Calculated properties

K3NaZr2Te6 in C2/m by r²SCAN+rVV10 => splitting of the top two valence bands 0.01 eV
monoclinic Ac₂Cs₃Se₆Tb in C2/m by r²SCAN+rVV10 => splitting of the top two valence bands 0.00 eV
Cs2PdI6 in I4/mmm by r²SCAN+rVV10 => splitting of the top two valence bands 0.00 eV
monoclinic DyHoRb₂Te₄ in P2/m by r²SCAN+rVV10 => splitting of the top two valence bands 0.00 eV
cubic Mg₃Po₄Zn in P4̄3m by r²SCAN+rVV10 => splitting of the top two valence bands 0.00 eV
triclinic Al(SO₄)(OH)·3H₂O in P1̄ by r²SCAN+rVV10 => splitting of the top two valence bands 0.00 eV
tetragonal CaMgS₂ in P4/mmm by r2SCAN => splitting of the top two valence bands 0.00 eV
C24H12Cl4O8S8 in C2/m by r²SCAN+rVV10 => splitting of the top two valence bands 0.04 eV
monoclinic CH₆LiN₅O₅ in P2₁/c by r²SCAN+rVV10 => splitting of the top two valence bands 0.00 eV
BiSb3Se6 in P21/m by r²SCAN+rVV10 => splitting of the top two valence bands 0.20 eV
triclinic NaO₈Sb₅ in P1̄ by r2SCAN => splitting of the top two valence bands 0.10 eV
orthorhombic CdS₂Zn in Pna2₁ by r2SCAN => splitting of the top two valence bands 0.00 eV
monoclinic Br₂Ge in P2₁/c by r²SCAN+rVV10 => splitting of the top two valence bands 0.00 eV
trigonal Cs₃Mo₂O₈Rb in P3̄m1 by r2SCAN => splitting of the top two valence bands 0.00 eV
orthorhombic BaSc₂Se₄ in Cmcm by r²SCAN+rVV10 => splitting of the top two valence bands 0.00 eV
cubic Sc2O3 in Ia-3 by r2SCAN => splitting of the top two valence bands 0.00 eV
hexagonal As₄IKO₆ in P6/mmm by r²SCAN+rVV10 => splitting of the top two valence bands 1.14 eV
K-form Cl₈N₄P₄ by r²SCAN+rVV10 => splitting of the top two valence bands 0.00 eV
tetragonal BaHK₂Sb in P4/mmm by r²SCAN+rVV10 => splitting of the top two valence bands 0.00 eV
Ba2ThMg2Bi4 in C2/m by r²SCAN+rVV10 => splitting of the top two valence bands 0.41 eV
tetragonal AcGaO₅Sr₂ in I4/mcm by r2SCAN => splitting of the top two valence bands 0.00 eV
monoclinic BaSe₂Te in P2/m by r²SCAN+rVV10 => splitting of the top two valence bands 0.76 eV
monoclinic Rb₂Se₄SrZn₂ in C2/m by r²SCAN+rVV10 => splitting of the top two valence bands 0.11 eV
orthorhombic C₇H₁₀S₂ in Fdd2 by r²SCAN+rVV10 => splitting of the top two valence bands 0.00 eV